{"formula": "KLaO6Sn2", "sg": "P4/mmm", "case": "10 GPa", "xc": "PW91", "calculated band gap Eg [eV]": 1.90}